First-principles data

Compound & Case & Theory & Remark & Thermochemical threshold energy at 0 K [eV] \\
\hline
gas-phase dissociative electron attachment e⁻ + SiMeCl2 → SiMeCl + Cl⁻ & - & CCSD(T)//ωB97X-D3(BJ) & not checked against measurements & -0.23 \\
the gas-phase dissociative electron attachment e⁻ + AlMe(NH2)2 → AlMe(NH2)⁻ + NH2 & - & B2GP-PLYP-D3(BJ)//ωB97X-D3(BJ) & not checked against measurements & 3.73 \\
the gas-phase ion-pair formation e⁻ + RuCpCl(CO)2 → RuCpCl(CO)⁻ + CO⁺ + e⁻ & - & PBE0-D3(BJ)//ωB97X-D3(BJ) & not checked against measurements & 13.91 \\
gas-phase electron-impact dissociative ionization P(CF$_3$)$_2$ + e⁻ → P(CF$_3$)⁺ (rearranged) + CF$_3$ + 2e⁻ & - & B2GP-PLYP-D3(BJ)//ωB97X-D3(BJ) & not checked against measurements & 10.84 \\
F⁺ fragment ion production via e⁻ + SiFI2 → SiI2 + F⁺ + 2e⁻ in the gas phase & - & CCSD(T)//ωB97X-D3(BJ) & not checked against measurements & 22.01 \\
the gas-phase dissociative ionization e⁻ + In(NEtMe)3 → In(NEtMe)2⁺ + NEtMe + 2 e⁻ & - & ωB97M-V//ωB97X-D3(BJ) & not checked against measurements & 8.38 \\
gas-phase dissociative electron attachment e⁻ + GaMe3(AsH3) → GaMe3⁻ + AsH3 & - & PBE0-D3(BJ)//ωB97X-D3(BJ) & not checked against measurements & 0.39 \\
reaction CFBrI(g) + e⁻ → CFI⁺(g) + Br(g) + 2e⁻ & - & ωB97M-V//ωB97X-D3(BJ) & not checked against measurements & 11.29 \\
gas-phase EI fragmentation pathway WF$_2$Cl$_3$ + e⁻ → WFCl$_3$ + F⁺ + 2e⁻ & - & CCSD(T)//ωB97X-D3(BJ) & not checked against measurements & 21.89 \\
gas-phase dissociative electron attachment e⁻ + AcOnBu → CH3C(O)OCH2 + nPr⁻ & parent molecule: butyl acetate & r2SCAN-D4//ωB97X-D3(BJ) & not checked against measurements; a structure keeps a stray imaginary mode & 3.56 \\
reaction SiCl(OH)$_3$(g) + e⁻ → Si(OH)$_3$⁺(g) + Cl(g) + 2e⁻ & - & B2GP-PLYP-D3(BJ)//ωB97X-D3(BJ) & not checked against measurements & 11.68 \\
Br⁻ production by DEA to gas-phase FeBr$_2$ with FeBr as the neutral fragment & - & CCSD(T)//ωB97X-D3(BJ) & not checked against measurements; a ground state's spin is unsure & 0.81 \\
gas-phase DEA reaction WFCl$_5$ + e⁻ → WFCl$_4$⁻ + Cl & - & r2SCAN-D4//ωB97X-D3(BJ) & not checked against measurements & -0.35 \\
gas-phase dissociative electron attachment e⁻ + tmeda → (CH3)2NCH2CH2N(CH2)CH3⁻ + H & parent molecule: tetramethylethylenediamine & B2GP-PLYP-D3(BJ)//ωB97X-D3(BJ) & not checked against measurements & 4.00 \\
the gas-phase dissociative ionization e⁻ + GeF2(OH) → GeF2 + OH⁺ + 2 e⁻ & - & r2SCAN-D4//ωB97X-D3(BJ) & not checked against measurements & 15.05 \\
electron-induced heterolytic cleavage PbBr$_2$ → PbBr⁺ + Br⁻ in the gas phase & - & CCSD(T)//ωB97X-D3(BJ) & not checked against measurements & 6.90 \\
F⁻ production by DEA to gas-phase Mo(SiH$_3$)F$_5$ with Mo(SiH$_3$)F$_4$ as the neutral fragment & - & PBE0-D3(BJ)//ωB97X-D3(BJ) & not checked against measurements & 0.21 \\
gas-phase ion-pair formation e⁻ + GaMe(NHtBu) → Ga(NHtBu)⁺ + CH3⁻ + e⁻ & - & B2GP-PLYP-D3(BJ)//ωB97X-D3(BJ) & not checked against measurements & 8.83 \\
the gas-phase ion-pair formation e⁻ + BMe(NEt2) → B(NEt2)⁺ + CH3⁻ + e⁻ & - & CCSD(T)//ωB97X-D3(BJ) & not checked against measurements & 10.81 \\
the gas-phase dissociative ionization e⁻ + HCOOH → HOCH⁺ + O + 2 e⁻ & parent molecule: formic acid & B2GP-PLYP-D3(BJ)//ωB97X-D3(BJ) & this method's mean absolute error is over its lab check's limit & 16.26 \\
gas-phase dissociative ionization e⁻ + NC4H8 → C4H7N (SMILES C1=NCCC1) + H⁺ + 2 e⁻ & parent molecule: the neutral radical of the pyrrolidino ligand & B2GP-PLYP-D3(BJ)//ωB97X-D3(BJ) & not checked against measurements & 14.78 \\
reaction ZrCl$_3$(g) + e⁻ → ZrCl$_2$⁺(g) + Cl(g) + 2e⁻ & - & r2SCAN-D4//ωB97X-D3(BJ) & not checked against measurements & 12.49 \\
gas-phase EI fragmentation IrCl2(NH2) + e⁻ → [IrCl(NH2)]⁺ + Cl + 2e⁻ & - & CCSD(T)//ωB97X-D3(BJ) & not checked against measurements & 11.94 \\
reaction SnCl$_2$I$_2$(g) + e⁻ → SnCl$_2$I⁺(g) + I(g) + 2e⁻ & - & B2GP-PLYP-D3(BJ)//ωB97X-D3(BJ) & not checked against measurements & 10.65 \\
the gas-phase ion-pair formation e⁻ + SeOF → SeF⁺ + O⁻ + e⁻ & - & ωB97M-V//ωB97X-D3(BJ) & not checked against measurements & 12.59 \\
the gas-phase dissociative ionization e⁻ + InOF → InO + F⁺ + 2 e⁻ & - & r2SCAN-D4//ωB97X-D3(BJ) & not checked against measurements & 21.63 \\
the gas-phase dissociative ionization e⁻ + Si(tBu)F3 → SiF3⁺ + tBu + 2 e⁻ & - & B2GP-PLYP-D3(BJ)//ωB97X-D3(BJ) & not checked against measurements & 12.97 \\
VO(OH)$_2$⁻ formation through loss of neutral OH in DEA to gaseous VO(OH)$_3$ & - & PBE0-D3(BJ)//ωB97X-D3(BJ) & not checked against measurements & 2.63 \\
gas-phase dissociative electron attachment e⁻ + Ni(NMe2)2 → Ni(NMe2) + NMe2⁻ & - & ωB97M-V//ωB97X-D3(BJ) & not checked against measurements; a ground state's spin is unsure & 2.33 \\
the gas-phase dissociative ionization e⁻ + CH3CHFCH3 → CH3CHF + CH3⁺ + 2 e⁻ & parent molecule: 2-fluoropropane & r2SCAN-D4//ωB97X-D3(BJ) & - & 13.66 \\
gas-phase dissociative electron attachment e⁻ + CoMe(CO)2 → Co(CO)2 + CH3⁻ & - & PBE0-D3(BJ)//ωB97X-D3(BJ) & not checked against measurements; the double hybrid and the other functionals disagree & 2.00 \\
dissociative ionization of gaseous C$_2$F$_5$CH$_2$OH to C$_2$F$_5$⁺ + CH$_2$OH + 2e⁻ by electron impact & parent molecule: 2,2,3,3,3-pentafluoro-1-propanol & ωB97M-V//ωB97X-D3(BJ) & - & 13.09 \\